{"formula": "Ti2MoSb", "sg": "P4/mmm", "case": "(110) surface, 7.2 Å film", "xc": "r2SCAN+SOC", "vacuum work function [eV]": 4.4}
{"formula": "(010) monoclinic Ca2ScOsO6 surface", "sg": "No. 14", "case": "5.6 Å thick film", "xc": "r2SCAN+D3(BJ)-ATM", "remark": "not the ground state; doubtful: it includes the strain energy of another functional's geometry", "specific surface energy [J/m^2]": 1.7}
{"formula": "Ga2AlSb3", "sg": "P31m", "case": "Bi substituting for Sb (next to 4 Ga), 1 in 18", "xc": "r2SCAN+SOC", "remark": "doubtful: it includes the strain energy of another functional's geometry", "energy of substitution [eV]": 0.6}
{"formula": "rhombohedral CaTlInPbBr6", "sg": "No. 146", "xc": "GGA-PBEsol", "B_0 [GPa]": 21}
{"formula": "tetragonal Y4BiTe3", "sg": "No. 139", "case": "neutral point defect V_Y (next to 1 Bi and 5 Te), vs. pure elements, 40 atoms/cell", "xc": "SevenNet-0 (machine-learned potential)", "defect formation enthalpy ΔH_f [eV]": 0.2}
{"formula": "monoclinic LaPdCuSn2", "sg": "No. 11", "xc": "GGA-PBEsol", "N(E) within ~0.2 eV of E_F [states/eV per atom]": 0.466}
{"formula": "AsSeCl", "sg": "P3m1", "xc": "rev-vdW-DF2", "m_e* [mₑ]": 0.28}
{"formula": "cubic KTaO3", "sg": "No. 221", "case": "point defect Pd_Ta, substitution level 1/7", "xc": "r²SCAN", "calculated largest energy gap near the Fermi level [eV]": 1.865, "calculated ε(lowest unoccupied) − ε(highest occupied) [eV]": 0.000, "experimental value": "undoped KTaO3 (perovskite, Pm-3m): band gap = 3.5 eV"}